PBEsol predicts that the (010) surface of cobalt titanium sulfide (CoTi₂S₄) (C2/m) (slab thickness = 8.3 Å) (remark: doubtful) has a net spin moment of 0.0 μB/atom.

r2SCAN predicts that ordered PbTe₀.₈₇₅Se₀.₁₂₅ (Fmm2) has a ΔE_f of -0.5 eV per atom.